First-principles data

Crystal & Symmetry & Theory & Volume [Å³/atom] \\
\hline
intermetallic AgGa2 & P4/mmm & r2SCAN+rVV10 & 18 \\